Within PET-OMat-S (machine-learned potential), neutral interstitial P (P_i) in rhombohedral ordered InP0.5Sb0.5 (R3m) (28-atom supercell, referenced to the pure elements) is found to have a formation energy E_f of 1.53 eV.
Within LDA, the neutral Ge vacancy (VGe) in trigonal ordered Si0.5Ge0.5 (P3m1) (in the silicon-rich limit, using a cell of 36 atoms) (remark: doubtful) is found to have a formation energy E_f of 3.10 eV.
The neutral S vacancy (VS) (next to 3 Mo) in trigonal TaMoS2Se2 (P3m1) (24-atom supercell, referenced to the pure elements) was studied in PBE+D3(BJ), where its formation energy E_f equals 3.65 eV.
Within MACE-MPA-0+D3(BJ) (machine-learned potential), a neutral Sc-on-In antisite defect (ScIn) in tetragonal ordered Sc0.75In0.25N (I4/mmm) (32-atom supercell, referenced to the pure elements) is found to have a formation energy E_f of -4.73 eV.
The neutral Al vacancy (VAl) in cubic TiNi2Al (Fm-3m) (32-atom supercell, referenced to the pure elements) was studied in MACE-MPA-0 (machine-learned potential), where its formation energy E_f equals 3.09 eV.
Within r²SCAN, a neutral O interstitial defect (O_i) in hexagonal ordered W0.5Mo0.5N (P63/mmc) (32-atom supercell, referenced to the pure elements) (remark: doubtful: it includes the strain energy of another functional's geometry) is found to have a formation energy E_f of 2.32 eV.
A neutral S-on-P antisite defect (SP) in rhombohedral Au3PS3 (R3c) (28-atom supercell, referenced to the pure elements) was studied in PBE (remark: doubtful: it includes the strain energy of another functional's geometry), where its formation energy E_f equals 1.44 eV.
A neutral Li interstitial defect (Li_i) in triclinic GaAlS3 (P-1) (30-atom supercell, referenced to the pure elements) was studied in PBE (remark: doubtful: it includes the strain energy of another functional's geometry), where its formation energy E_f equals -0.78 eV.
Within PET-OMat-S (machine-learned potential), the neutral Ge vacancy (VGe) (next to 1 Ge and 3 Si) in monoclinic ordered Ge0.375Si0.625 (C2/c) (in the silicon-rich limit, using a cell of 32 atoms) is found to have a formation energy E_f of 3.36 eV.
A neutral Ge-on-Si antisite defect (GeSi) in monoclinic GeSi2O6 (C2) (36-atom supercell, referenced to the pure elements) was studied in r2SCAN+rVV10 (remark: doubtful: it includes the strain energy of another functional's geometry), where its formation energy E_f equals 3.78 eV.
Within MACE-MPA-0 (machine-learned potential), a neutral C interstitial defect (C_i) in rock salt scandium nitride (Fm-3m) (in the scandium-rich limit, using a cell of 32 atoms) is found to have a formation energy E_f of 4.91 eV.
Within vdW-DF, a neutral Co-on-Ni antisite defect (CoNi) in tetragonal CoNiSi4 (P4/mmm) (24-atom supercell, referenced to the pure elements) (remark: doubtful: it includes the strain energy of another functional's geometry) is found to have a formation energy E_f of -0.32 eV.
Within SevenNet-0 (machine-learned potential), the neutral O vacancy (VO) (next to 2 Mg and 2 Pt) in orthorhombic Mg2PtO4 (Imma) (28-atom supercell, referenced to the pure elements) is found to have a formation energy E_f of 2.94 eV.
Neutral interstitial In (In_i) in monoclinic InCu7O4 (C2/m) (36-atom supercell, referenced to the pure elements) was studied in PBEsol, where its formation energy E_f equals 0.94 eV.
Within PBE, a neutral Sb vacancy in rhombohedral Sb (R-3m) (32-atom cell, from the pure elements) is found to have a formation energy E_f of 1.42 eV. Experiment gives Sb (rhombohedral, R-3m) a vacancy formation energy of 1.4 eV.
The neutral Ge vacancy (VGe) (site 2 of 2) in rhombohedral ordered Ge0.2Si0.8 (R3m) (in the silicon-rich limit, using a cell of 30 atoms) was studied in LDA (remark: doubtful: it includes the strain energy of another functional's geometry), where its formation energy E_f equals 3.98 eV.
The neutral W vacancy (VW) (site 1 of 4) in trigonal WSTe (P3m1) (36-atom supercell, referenced to the pure elements) was studied in r²SCAN (remark: doubtful: it includes the strain energy of another functional's geometry), where its formation energy E_f equals 2.26 eV.
A neutral Y-on-La antisite defect (YLa) in rhombohedral LaYAl2O6 (R32) (40-atom supercell, referenced to the pure elements) was studied in PBE (remark: doubtful: it includes the strain energy of another functional's geometry), where its formation energy E_f equals -0.12 eV.
A neutral Pd-on-Ni antisite defect (PdNi) (next to 7 Ni and 5 Pd) in monoclinic PdNi (C2/m) (in the nickel-rich limit, using a cell of 24 atoms) was studied in MACE-MPA-0 (machine-learned potential), where its formation energy E_f equals 0.00 eV.
A neutral Zn vacancy (site 3 of 4) in MgCdZn4O6 (P3m1) (36-atom cell, from the pure elements) was studied in PET-OMat-S (machine-learned potential), where its formation energy E_f equals 5.35 eV.
A neutral Se-on-Ni antisite defect (SeNi) in rhombohedral nickel selenide (in the selenium-rich limit, using a cell of 30 atoms) was studied in LDA (remark: doubtful: it includes the strain energy of another functional's geometry), where its formation energy E_f equals 1.93 eV.
Within PBEsol, a neutral N interstitial in AlBN2 (Pm) (32-atom cell, from the pure elements) is found to have a formation energy E_f of 1.95 eV.
A neutral Zr-on-Hf antisite defect (ZrHf) (site 2 of 2) in monoclinic Hf2ZrTiO8 (P2) (36-atom supercell, referenced to the pure elements) was studied in PBE (remark: doubtful: it includes the strain energy of another functional's geometry), where its formation energy E_f equals 0.07 eV.
The neutral O vacancy (VO) in columbite-type tin dioxide (in the oxygen-rich limit, using a cell of 48 atoms) was studied in MACE-MPA-0 (machine-learned potential), where its formation energy E_f equals 4.10 eV.
A neutral Sn interstitial in Cu2CoSnS4 (I-42m) (32-atom cell, from the pure elements) was studied in PBEsol, where its formation energy E_f equals 1.83 eV.
Within PBEsol, a neutral Co-on-Ni antisite defect (CoNi) in rhombohedral Ta2CoNiSi2 (R3m) (24-atom supercell, referenced to the pure elements) is found to have a formation energy E_f of -0.94 eV.
The neutral Al vacancy (VAl) in rhombohedral ordered Ga0.75Al0.25As (R3m) (32-atom supercell, referenced to the pure elements) was studied in PBE (remark: doubtful: it includes the strain energy of another functional's geometry), where its formation energy E_f equals 3.37 eV.
Within r²SCAN, a neutral P-on-Al antisite (next to 2 As, 1 P and 1 Sb) in Al4PAs2Sb (Pmm2) (32-atom cell, from the pure elements) is found to have a formation energy E_f of 2.96 eV.
Within PET-OMat-S (machine-learned potential), the neutral Sb vacancy (VSb) in tetragonal aluminum antimonide (I-4m2) (Al-rich chemical potentials, 54 atoms per supercell, biaxial ε∥ = +1.6% in (001)) is found to have a formation energy E_f of 3.12 eV.
Within PBEsol, a neutral S vacancy (site 1 of 2) in LiGaS2 (Pna21) (32-atom cell, from the pure elements) is found to have a formation energy E_f of 2.68 eV.
Within PBE+D3(BJ), the neutral Se vacancy (VSe) (site 6 of 8) in trigonal ordered Ga0.625Al0.375Se (P3m1) (48-atom supercell, referenced to the pure elements) is found to have a formation energy E_f of 2.82 eV.
Within rev-vdW-DF2, the neutral Te vacancy (VTe) (site 3 of 3) in rhombohedral PbZrTe3 (R3m) (35-atom supercell, referenced to the pure elements) is found to have a formation energy E_f of 0.87 eV.